| compound | symmetry | method | result |
|---|---|---|---|
| SnAgYS₃ | P2₁/m | r²SCAN shifted to the HSE06 gap | principal refractive index at 589 nm (axis inclined 6° to c) 3.26; n (E ∥ b, λ = 589 nm) 3.43; refractive index at 589 nm for light polarized almost perpendicular to the bc plane 3.67 |
| IrZr₃N | Cmcm | r2SCAN | ε_2 at 3 eV excluding the intraband (Drude) term 10; ε_2 at 5 eV excluding the intraband (Drude) term 10 |
| SrCa3Mn2O8 | P4mm | r²SCAN+U | computed bandgap energy 1.34 eV |
| PbSe₃ | P2₁/m | r²SCAN+rVV10 | effective mass of electrons in the layer plane 0.34 m_0; electron DOS effective mass 0.52 m_0; N_C (300 K) 9.5e+18 cm^-3; gap to the next-higher conduction band 0.44 eV; m_h 0.26 m_0; m_h* (∥ layers) 0.21 m_0 |
| SnKRbCl₄ | I4mm | r²SCAN+rVV10 | VB1–VB2 splitting 2.73 eV |
| Ca2LaAg3 | P4/mmm | r2SCAN | 400–700 nm absorption cross section per volume of a sphere in water in the small-particle limit 37 μm²/μm³; 700–1350 nm absorption cross section per volume of a sphere in water in the small-particle limit 6.6 μm²/μm³ |
| Sc3Mg6Ag | P21/m | r2SCAN | ρλ along the worst axis 29.2 ×10⁻¹⁶ Ω m²; transport spin polarization 1 % |
| MgBi₂O₅ | Cmcm | r2SCAN | bare intraband plasma frequency ħω_p 2.95 eV; minimum principal-axis bare plasma energy ħω_p,min 0.77 eV; lowest plasmon energy 1.95 eV; width Δ(ħω) of the transparency band above the plasmon 0.37 eV; fraction of incident sunlight absorbed by an opaque specimen 68 %; daylight transmission at 10 nm thickness 89 % |